Computed values

According to HISS, a native C interstitial in 3C-carborundum (space group No. 216) (spin magnetic moments of 1 and 2 μB in charge states +1 and 0, respectively) (remark: a lower electronic state was found; the spin is unsure; such values missed their lab check) has a ΔE_rel at q = +1, initial geometry q = 0 of 0.60 eV, a Huang–Rhys factor in charge state +1, starting from the geometry of charge state 0 of 8.5, a ħω_eff, charge state q = +1, along the +1/0 configuration coordinate of 67 meV, a ΔE_rel at q = 0, initial geometry q = +1 of 0.62 eV, a Huang–Rhys factor in charge state 0, starting from the geometry of charge state +1 of 8.6 and a ħω_eff, charge state q = 0, along the +1/0 configuration coordinate of 67 meV.
At the HSE06 hybrid DFT level, a complex of substitutional Al on the Si site and a vacant N site in β-trisilicon tetranitride (space group No. 176) (N site with 3 Si ligands, mean bond length 1.74 Å, net spin moment 1 μB when the charge is -1 and 0 μB when it is -2) (remark: the pair isn't bound at some charges; such values missed their lab check) shows a ΔE_rel at q = -1, initial geometry q = -2 of 0.88 eV, a Huang–Rhys factor in charge state -1, starting from the geometry of charge state -2 of 15, a ħω_eff, charge state q = -1, along the -1/-2 configuration coordinate of 49 meV, a ΔE_rel at q = -2, initial geometry q = -1 of 0.90 eV, a Huang–Rhys factor in charge state -2, starting from the geometry of charge state -1 of 15 and a ħω_eff, charge state q = -2, along the -1/-2 configuration coordinate of 54 meV.
According to HISS, substitutional C on the O site in hexagonal lanthanum(III) oxide (spin magnetic moments of 1 and 0 μB in charge states -1 and -2, respectively) (remark: such values missed their lab check) has a ΔE_rel at q = -1, initial geometry q = -2 of 0.76 eV, a Huang–Rhys factor in charge state -1, starting from the geometry of charge state -2 of 21, a ħω_eff, charge state q = -1, along the -1/-2 configuration coordinate of 28 meV, a ΔE_rel at q = -2, initial geometry q = -1 of 0.76 eV, a Huang–Rhys factor in charge state -2, starting from the geometry of charge state -1 of 21 and a ħω_eff, charge state q = -2, along the -1/-2 configuration coordinate of 28 meV.
According to HSE06 hybrid DFT, substitutional B on the Ga site in β-gallia (space group No. 12) (4i Wyckoff site, 4 O neighbours, mean distance 1.85 Å) has a relaxation energy for electron capture in charge state +1 of 1.33 eV, an avg. phonon energy (e⁻ capture at q = +1) of 61 meV, a S (Huang–Rhys, lower bound) for e⁻ capture at q = +1 of 21.9, a classical CC-diagram barrier to nonradiative electron trapping by a defect of charge +1 of 0.76 eV and a PL peak position for radiative electron capture by the +1 charge state of 2.01 eV.
According to DD-r2SCAN, Au on Si's site next to B on Si's site in diamond cubic Si (space group Fd-3m) (net spin 2 μB at charge 0 and 3 μB at charge -1) (remark: the spin is unsure; the pair isn't bound at some charges; such values missed their lab check) has a ΔE_rel at q = 0, initial geometry q = -1 of 0.08 eV, a Huang–Rhys factor in charge state 0, starting from the geometry of charge state -1 of 4.0, a ħω_eff, charge state q = 0, along the 0/-1 configuration coordinate of 21 meV, a ΔE_rel at q = -1, initial geometry q = 0 of 0.09 eV, a Huang–Rhys factor in charge state -1, starting from the geometry of charge state 0 of 4.1 and a ħω_eff, charge state q = -1, along the 0/-1 configuration coordinate of 21 meV.
According to r2SCAN meta-GGA, C on N's site next to a vacancy of Al in wurtzite AlN (space group P63mc) (net spin 0 μB at charge 0 and 1 μB at charge -1, in a metastable form at charge 0) (remark: one charge is never the lowest (negative U); the same atoms are lower as another defect; a lower electronic state was found; such values missed their lab check) has a ΔE_rel at q = 0, initial geometry q = -1 of 0.36 eV, a Huang–Rhys factor in charge state 0, starting from the geometry of charge state -1 of 4.8, a ħω_eff, charge state q = 0, along the 0/-1 configuration coordinate of 53 meV, a ΔE_rel at q = -1, initial geometry q = 0 of 0.36 eV, a Huang–Rhys factor in charge state -1, starting from the geometry of charge state 0 of 4.6 and a ħω_eff, charge state q = -1, along the 0/-1 configuration coordinate of 56 meV.
According to HSE06 hybrid DFT, N on O's site in rutile GeO2 (space group P42/mnm) (net spin 0 μB at charge +3 and 1 μB at charge +2) (remark: it has rearranged away from the named sites; one charge is never the lowest (negative U); the same atoms are lower as another defect; a lower electronic state was found; from an extrapolated curve; such values missed their lab check) has a ΔE_rel at q = +2, initial geometry q = +3 of 5.06 eV.
At the HISS level, substitutional La on the Zr site in baddeleyite (zirconium oxide) (spin magnetic moments of 1 and 0 μB in charge states 0 and -1, respectively) (remark: the same atoms are lower as another defect; such values missed their lab check) shows a ΔE_rel at q = 0, initial geometry q = -1 of 1.32 eV, a Huang–Rhys factor in charge state 0, starting from the geometry of charge state -1 of 33, a ħω_eff, charge state q = 0, along the 0/-1 configuration coordinate of 35 meV, a ΔE_rel at q = -1, initial geometry q = 0 of 1.75 eV, a Huang–Rhys factor in charge state -1, starting from the geometry of charge state 0 of 43 and a ħω_eff, charge state q = -1, along the 0/-1 configuration coordinate of 37 meV.
At the r2SCAN meta-GGA level, a complex of substitutional Sc on the Hf site and the Cu interstitial in baddeleyite-type hafnium dioxide (net magnetization 0 μB (q = 0), 1 μB (q = -1), metastable geometry for q = 0) (remark: one charge is never the lowest (negative U); from an extrapolated curve; such values missed their lab check) shows a ΔE_rel at q = -1, initial geometry q = 0 of 0.97 eV and a Huang–Rhys factor in charge state -1, starting from the geometry of charge state 0 of 28.
According to r2SCAN meta-GGA, a complex of substitutional P on the N site and a native Ga interstitial in wurtzite gallium(III) nitride (space group No. 186) (net magnetization 0 μB (q = +3), 1 μB (q = +2), metastable geometry for q = +2) (remark: one charge is never the lowest (negative U); such values missed their lab check) has a ΔE_rel at q = +3, initial geometry q = +2 of 0.64 eV, a Huang–Rhys factor in charge state +3, starting from the geometry of charge state +2 of 16, a ħω_eff, charge state q = +3, along the +3/+2 configuration coordinate of 35 meV, a ħω_eff, charge state q = +2, along the +3/+2 configuration coordinate of 33 meV and an emission FWHM at 0 K for hole capture in charge state +2 of 0.41 eV.
At the r2SCAN meta-GGA level, substitutional Hf on the Al site in theta-aluminium oxide (space group No. 12) (Al site with 6 O ligands, mean bond length 1.93 Å, net spin moment 0 μB when the charge is +1 and 1 μB when it is 0) (remark: from an extrapolated curve; such values missed their lab check) shows a ΔE_rel at q = 0, initial geometry q = +1 of 1.32 eV and a Huang–Rhys factor in charge state 0, starting from the geometry of charge state +1 of 31.
At the r2SCAN meta-GGA level, Fe on Y's site in cubic Y2O3 (space group Ia-3) (on the Y site with 6 O neighbours at a mean 2.28 Å, net spin 4 μB at charge -1 and 3 μB at charge -2, in a metastable form at charge -1) (remark: such values missed their lab check) shows a ΔE_rel at q = -1, initial geometry q = -2 of 1.21 eV, a Huang–Rhys factor in charge state -1, starting from the geometry of charge state -2 of 36, a ħω_eff, charge state q = -1, along the -1/-2 configuration coordinate of 29 meV and a ħω_eff, charge state q = -2, along the -1/-2 configuration coordinate of 31 meV.
At the DD-r2SCAN level, a complex of substitutional S on the O site and substitutional Sn on the Si site in alpha-quartz silicon dioxide (space group No. 154) (net magnetization 1 μB (q = +3), 0 μB (q = +2), metastable geometry for q = +2) (remark: it has rearranged away from the named sites; one charge is never the lowest (negative U); an unsure charge correction; such values missed their lab check) shows a ΔE_rel at q = +3, initial geometry q = +2 of 1.68 eV, a Huang–Rhys factor in charge state +3, starting from the geometry of charge state +2 of 65, a ħω_eff, charge state q = +3, along the +3/+2 configuration coordinate of 22 meV, a ΔE_rel at q = +2, initial geometry q = +3 of 1.58 eV, a Huang–Rhys factor in charge state +2, starting from the geometry of charge state +3 of 64 and a ħω_eff, charge state q = +2, along the +3/+2 configuration coordinate of 20 meV.
According to r2SCAN meta-GGA, a complex of substitutional Ti on the In site and a vacant In site in bixbyite indium sesquioxide (6-fold O-coordinated In site (mean distance 2.18 Å) and 6-fold O-coordinated In site (mean distance 2.19 Å), total magnetic moment 1 μB for q = +1 and 0 μB for q = 0) (remark: one charge is never the lowest (negative U); a lower electronic state was found; such values missed their lab check) has a ΔE_rel at q = +1, initial geometry q = 0 of 0.99 eV, a Huang–Rhys factor in charge state +1, starting from the geometry of charge state 0 of 30, a ħω_eff, charge state q = +1, along the +1/0 configuration coordinate of 29 meV, a ΔE_rel at q = 0, initial geometry q = +1 of 1.24 eV, a Huang–Rhys factor in charge state 0, starting from the geometry of charge state +1 of 39 and a ħω_eff, charge state q = 0, along the +1/0 configuration coordinate of 28 meV.
According to r2SCAN meta-GGA, N on O's site next to a vacancy of Zn in wurtzite ZnO (space group P63mc) (net spin 0 μB at charge +3 and 1 μB at charge +2, in a metastable form at charge +2) (remark: it has rearranged away from the named sites; the same atoms are lower as another defect; one charge is never the lowest (negative U); such values missed their lab check) has a ΔE_rel at q = +3, initial geometry q = +2 of 1.04 eV, a Huang–Rhys factor in charge state +3, starting from the geometry of charge state +2 of 35, a ħω_eff, charge state q = +3, along the +3/+2 configuration coordinate of 26 meV and a ħω_eff, charge state q = +2, along the +3/+2 configuration coordinate of 29 meV.
At the DD-r2SCAN level, Si on Hf's site in HfSiO4 (space group I41/amd) (net spin 2 μB at charge +2 and 1 μB at charge +1) (remark: the same atoms are lower as another defect; such values missed their lab check) shows a ΔE_rel at q = +2, initial geometry q = +1 of 1.11 eV, a Huang–Rhys factor in charge state +2, starting from the geometry of charge state +1 of 28, a ħω_eff, charge state q = +2, along the +2/+1 configuration coordinate of 32 meV, a ΔE_rel at q = +1, initial geometry q = +2 of 1.43 eV, a Huang–Rhys factor in charge state +1, starting from the geometry of charge state +2 of 34 and a ħω_eff, charge state q = +1, along the +2/+1 configuration coordinate of 37 meV.
According to r2SCAN meta-GGA, substitutional C on the N site in h-boron nitride (space group No. 194) (spin magnetic moments of 1 and 0 μB in charge states 0 and -1, respectively) (remark: such values missed their lab check) has a ΔE_rel at q = 0, initial geometry q = -1 of 0.38 eV, a Huang–Rhys factor in charge state 0, starting from the geometry of charge state -1 of 2.9, a ħω_eff, charge state q = 0, along the 0/-1 configuration coordinate of 117 meV, a ΔE_rel at q = -1, initial geometry q = 0 of 0.39 eV, a Huang–Rhys factor in charge state -1, starting from the geometry of charge state 0 of 2.9 and a ħω_eff, charge state q = -1, along the 0/-1 configuration coordinate of 121 meV.
At the DD-r2SCAN level, substitutional C on the O site in hafnium zirconate (space group No. 7) (O position, neighbour shell 2 Hf + 2 Zr averaging 2.19 Å, spin moment 0 μB at q = +4, 1 μB at q = +3, metastable at q = +4) (remark: it has rearranged away from the named sites; such values missed their lab check) shows a ΔE_rel at q = +4, initial geometry q = +3 of 1.50 eV, a Huang–Rhys factor in charge state +4, starting from the geometry of charge state +3 of 41, a ħω_eff, charge state q = +4, along the +4/+3 configuration coordinate of 32 meV, a ΔE_rel at q = +3, initial geometry q = +4 of 1.55 eV, a Huang–Rhys factor in charge state +3, starting from the geometry of charge state +4 of 38 and a ħω_eff, charge state q = +3, along the +4/+3 configuration coordinate of 37 meV.
At the HISS level, substitutional Cr on the Ti site in anatase (titania) (spin magnetic moments of 1 and 2 μB in charge states +1 and 0, respectively) (remark: such values missed their lab check) shows a ΔE_rel at q = +1, initial geometry q = 0 of 1.17 eV, a Huang–Rhys factor in charge state +1, starting from the geometry of charge state 0 of 25, a ħω_eff, charge state q = +1, along the +1/0 configuration coordinate of 41 meV, a ΔE_rel at q = 0, initial geometry q = +1 of 1.49 eV, a Huang–Rhys factor in charge state 0, starting from the geometry of charge state +1 of 32 and a ħω_eff, charge state q = 0, along the +1/0 configuration coordinate of 42 meV.
According to HSE06 hybrid DFT, a complex of substitutional Al on the Zn site and a native O interstitial in indium gallium zinc oxide (space group No. 10) (ordered cation arrangement, net magnetization 1 μB (q = 0), 0 μB (q = -1)) (remark: one charge is never the lowest (negative U); such values missed their lab check) has a ΔE_rel at q = 0, initial geometry q = -1 of 1.31 eV, a Huang–Rhys factor in charge state 0, starting from the geometry of charge state -1 of 42, a ħω_eff, charge state q = 0, along the 0/-1 configuration coordinate of 27 meV, a ΔE_rel at q = -1, initial geometry q = 0 of 1.82 eV, a Huang–Rhys factor in charge state -1, starting from the geometry of charge state 0 of 57 and a ħω_eff, charge state q = -1, along the 0/-1 configuration coordinate of 29 meV.